* amorphous In-Ga oxide (In:Ga = 1:5), O atom (bonded to 3 Ga; 2.70 Å from the defect) at interstitial H (charge +1; as a hydroxyl; nearest metals Ga at 2.3 Å, Ga at 2.6 Å, Ga at 2.6 Å, Ga at 2.7 Å and Ga at 2.9 Å): HSE06 on r2SCAN geometries (remark: such values missed their lab check; a learned potential made the glass) ¹⁷O quadrupolar coupling constant C_Q 5.38 MHz
* InGaZnO4 (amorphous), O atom (bonded to 3 In; 3.30 Å from the defect) at an O vacancy (charge 0; the missing O was bonded to 3 In and 1 Zn; nearest metals Zn at 1.6 Å, In at 1.6 Å, In at 2.3 Å, In at 2.5 Å and Ga at 3.6 Å): DFT (r2SCAN) (remark: such values missed their lab check; a learned potential made the glass) ¹⁷O quadrupolar coupling constant C_Q 4.82 MHz, EFG tensor asymmetry 0.46
* amorphous In-Ga-Zn oxide (In:Ga:Zn = 1:3:2), O atom (bonded to 3 Ga; 3.56 Å from the defect) at an O vacancy holding one H (charge +1; as H on metal; the missing O was bonded to 2 Ga and 1 Zn; nearest metals Ga at 2.0 Å, Ga at 2.0 Å, Zn at 2.9 Å, Ga at 3.2 Å and Ga at 3.3 Å): DFT (r2SCAN) (remark: such values missed their lab check; a learned potential made the glass) ¹⁷O quadrupolar coupling constant C_Q 6.36 MHz, EFG tensor asymmetry 0.13
* In-Ga-Zn oxide (amorphous, 1:3:6 metal atomic ratio), O atom (bonded to 1 In and 3 Zn; 3.84 Å from the defect) at interstitial H (charge +1; as a hydroxyl; nearest metals Ga at 2.4 Å, In at 2.6 Å, In at 2.6 Å, Zn at 2.7 Å and Zn at 2.9 Å): DFT (r2SCAN) (remark: such values missed their lab check; a learned potential made the glass) ¹⁷O quadrupolar coupling constant C_Q 1.49 MHz, EFG tensor asymmetry 0.37